cubic PtMgAs (110) (F4̄3m), d_slab = 12.8 Å; HSE06; computed band gap: 0.0 eV
orthorhombic AlRu₂P (100) (Cmcm), d_slab = 4.6 Å; SOGGA; computed band gap: 0.0 eV
orthorhombic Sn₂Au₂CuAg (Immm); rev-vdW-DF2 (remark: doubtful: it relaxed to a cell whose proportions differ from the given one's by over 8%); computed band gap: 0.0 eV
tetragonal SrS₃ (strontium trisulfide) (P4̄2₁m), (100) surface, d_slab = 10.0 Å; GW (G0W0 from r²SCAN); computed band gap: 3.3 eV
tetragonal In₄CuAu (P4/mmm); HSE12+SOC; computed band gap: 0.0 eV
InAlN2 (Pna21), (010) surface, 6.6 Å film; HSEsol; computed band gap: 2.4 eV; vs experimental value: Al0.5In0.5N (alloy, wurtzite, P63mc): optical gap 2.56 eV (film, sputtered on sapphire, degenerate n-type 10^20-10^21 cm-3, Burstein-Moss shifted)
tetragonal Ca₅Sr₄Ba₄ (I4/m); vdW-DF2; computed band gap: 0.0 eV
monoclinic Mg₄Hg₂SSe₅ (Cm); HSE06; computed band gap: 2.0 eV
monoclinic Sn₂In₂Mg₅ (C2/m); HSE06; computed band gap: 0.0 eV
orthorhombic V₃Ti (Cmcm); rVV10; computed band gap: 0.0 eV
Y2NiF8 (C2/m), (110) surface, 16.5 Å film; HSE06 (remark: doubtful: two programs disagree under PBEsol); computed band gap: 6.2 eV
TaNb2CrN2 (P4/nmm), (100) surface, 9.2 Å film; HSE06; computed band gap: 0.0 eV
tetragonal Nb₄Ta₅Zr (101) (P4/mmm), d_slab = 9.7 Å; HSE06; computed band gap: 0.0 eV
MgPd2In (P4/mmm); HSE06; computed band gap: 0.0 eV
tetragonal Sn₂TiSrO₆ (P4mm); HSE06; computed band gap: 2.4 eV
TaRu (Cmmm), (010) surface, 10.1 Å film; HSEsol; computed band gap: 0.0 eV
hexagonal CrZrGe (101̄0) (P6̄2m), d_slab = 17.5 Å; r²SCAN; computed band gap: 0.0 eV
2H-cuprous aluminate (101̄0) (P6₃/mmc), d_slab = 12.3 Å; PBEsol+U; computed band gap: 1.7 eV
orthorhombic Sn₂VTi₅O₂ (Amm2); PBEsol; computed band gap: 0.0 eV
MgTe (magnesium telluride), (010) film, about 14 Å thick, with selenium in place of the outermost tellurium; HSE06; computed band gap: 2.9 eV
PdBaAs, (11-20) film, about 9 Å thick, with platinum in place of the outermost palladium; HSE06; computed band gap: 0.0 eV
monoclinic TaNaBr₆ (C2/m), sheet, 1 layer thick; HISS+SOC; computed band gap: 3.3 eV
trigonal CaCsSbBr₆ (112̄0) (P312), d_slab = 3.7 Å; HSE06; computed band gap: 3.0 eV
GaTi₂C MAX phase (101̄0), d_slab = 7.9 Å; r²SCAN; computed band gap: 0.0 eV
trigonal K₂SiH₆ (potassium hexahydridosilicate) (P3̄m1); LDA; computed band gap: 1.3 eV
orthorhombic SnSrS₂ (100) (Pmn2₁), d_slab = 6.2 Å; PBEsol; computed band gap: 0.0 eV
tetragonal VTi₂Ge₂ (101) (P4/mbm), d_slab = 6.2 Å; HSE06; computed band gap: 0.0 eV
tetragonal CoRu₄Hf₅ (P4/mmm); r²SCAN; computed band gap: 0.0 eV
Cd2SnSiP4 (I-4), (100) surface, 5.8 Å film; HISS; computed band gap: 1.6 eV
Fe4Ir (I4/m); HSE06; computed band gap: 0.0 eV
hexagonal Zn₃Pd₂PtZr₃ (P6̄2m); PBEsol+DMFT; computed band gap: 0.0 eV
Au4In2SnSb (I4/mmm), (100) surface, 5.6 Å film; HISS; computed band gap: 0.0 eV